Formula & Space group & Functional & Result \\
\hline
Fr2LiPuBr6 & Fm-3m & r2SCAN+rVV10 & Li–Br nearest-neighbor distance 2.72 Å; Pu–Br nearest-neighbor distance 2.85 Å; Fr–Br nearest-neighbor distance 3.94 Å \\
rhombohedral Zn2PtBa & R3m & r2SCAN & Pt–Zn nearest-neighbor distance 2.57 Å; first-neighbor distance r(Zn–Zn) 2.64 Å; Ba–Zn nearest-neighbor distance 3.17 Å \\
rhombohedral InAuPtSr & R3m & r2SCAN & Pt–In nearest-neighbor distance 2.71 Å; Au–In nearest-neighbor distance 2.83 Å; Sr–Pt nearest-neighbor distance 3.12 Å \\
monoclinic YCs3Sb2Te6 & C2/m & r2SCAN+rVV10 & Sb–Te nearest-neighbor distance 3.09 Å; Y–Te nearest-neighbor distance 3.10 Å; Cs–Te nearest-neighbor distance 3.78 Å \\
triclinic RbPoO3H & P-1 & r2SCAN & O–H nearest-neighbor distance 0.98 Å; Po–O nearest-neighbor distance 1.97 Å; Rb–O nearest-neighbor distance 2.81 Å \\
Rb2HfTeO6 & Fm-3m & r2SCAN & Te–O nearest-neighbor distance 1.95 Å; Hf–O nearest-neighbor distance 2.11 Å; Rb–O nearest-neighbor distance 2.87 Å \\
orthorhombic AuYBaSe3 & Pnma & r2SCAN+rVV10 & Au–Se nearest-neighbor distance 2.64 Å; Y–Se nearest-neighbor distance 2.83 Å; Ba–Se nearest-neighbor distance 3.23 Å \\
trigonal K2ZrP2O8 & P-3 & r2SCAN & P–O nearest-neighbor distance 1.51 Å; Zr–O nearest-neighbor distance 2.08 Å; K–O nearest-neighbor distance 2.62 Å \\
Ba2ZnScSe5 & Cmc21 & r2SCAN+rVV10 & Zn–Se nearest-neighbor distance 2.39 Å; Sc–Se nearest-neighbor distance 2.62 Å; Ba–Se nearest-neighbor distance 3.19 Å \\
orthorhombic C5H6OS2 & Pna21 & r2SCAN+rVV10 & C–H nearest-neighbor distance 1.08 Å; C–O nearest-neighbor distance 1.24 Å; first-neighbor distance r(C–C) 1.37 Å; C–S nearest-neighbor distance 1.72 Å \\
hexagonal Rh19Sr5P12 & P-62m & r2SCAN & Rh–P nearest-neighbor distance 2.25 Å; Sr–P nearest-neighbor distance 3.01 Å; Sr–Rh nearest-neighbor distance 3.07 Å \\
orthorhombic AlPt2PdZr3Mg2 & Amm2 & r2SCAN & Pd–Al nearest-neighbor distance 2.50 Å; Mg–Pd nearest-neighbor distance 2.63 Å; Pt–Al nearest-neighbor distance 2.72 Å; Zr–Pt nearest-neighbor distance 2.82 Å \\
orthorhombic PtRhNiSc & Pmmm & r2SCAN & Ni–Pt nearest-neighbor distance 2.69 Å; Sc–Rh nearest-neighbor distance 2.69 Å \\
orthorhombic GaCuV2 & Pmmm & r2SCAN & first-neighbor distance r(V–V) 2.51 Å; Cu–Ga nearest-neighbor distance 2.54 Å \\
monoclinic BiYBr6 & C2 & r2SCAN+rVV10 & Y–Br nearest-neighbor distance 2.80 Å; Bi–Br nearest-neighbor distance 2.86 Å \\
Sn3AsTe2 & I4/mmm & r2SCAN+rVV10 & Sn–As nearest-neighbor distance 2.81 Å; Sn–Te nearest-neighbor distance 3.06 Å \\